compound & symmetry & case & theory & remark & result \\
\hline
monoclinic HfO$_{2}$ & P2$_{1}$/c & interstitial W atom ($\mathrm{W_{i}}$) & HSE06 & a lower state may be missing; spin-orbit coupling matters here, and is left out; less sure for a partly filled d or f shell; a charge may not be stable; the host's gap may be too narrow; this method missed its lab check & acceptor ionization energy (0/1-) 5.08 eV; (0/1-) CTL below the CBM 0.64 eV; (1-/2-) CTL above the VBM 5.14 eV; (1-/2-) CTL below the CBM 0.59 eV \\
alpha-Al$_{2}$O$_{3}$ & R$\bar{3}$c & substitutional W on the Al site ($\mathrm{W_{Al}}$), μ$_{tot}$(q = -1) = 2 μB, μ$_{tot}$(q = -2) = 1 μB & r2SCAN & one charge is never the lowest (negative U); one charge would lose its carrier to a band; a lower state was found; this method missed its lab check & (1-/2-) CTL above the VBM 7.21 eV; (1-/2-) CTL below the CBM -0.05 eV \\
rhombohedral LaAlO3 & R-3c & F on O's site next to a vacancy of La, in its lowest form at each charge & DD-r2SCAN & not checked against measurements & acceptor ionization energy (0/1-) 1.00 eV \\
ordered Hf$_{0.5}$Zr$_{0.5}$O$_{2}$ & P2$_{1}$ & interstitial Co atom ($\mathrm{Co_{i}}$), chemically ordered alloy & HSE06 & a lower state may be missing; less sure for a partly filled d or f shell; a charge may not be stable; the host's gap may be too narrow; this method missed its lab check & (2-/3-) CTL above the VBM 5.46 eV; (2-/3-) CTL below the CBM 0.28 eV \\